At the r2SCAN meta-GGA level, the Al_Ni substitutional defect at the (110) twin boundary in MnP-type NiSi (on a Ni site at a distance of 2.7 Å from the grain boundary plane, 1 solute atom per 0.68 nm² of boundary) (remark: not checked against measurements) shows a segregation energy from a substitutional site in bulk NiSi (negative if bound) of -0.21 eV.